## Ti<sub>2</sub>Pt<sub>3</sub>Ni<sub>3</sub> (space group Pmmm), +1% axial strain in the [010] direction
M11-L results
remark: doubtful: the average over energy may be far from the value at the Fermi level itself, and can even change the other way
density of states within about 0.2 eV of the Fermi level: 0.706 states/eV per atom

## fluorite-type germanium oxide
PBEsol+D3(BJ) results
density of states within about 0.2 eV of the Fermi level: 0.088 states/eV per atom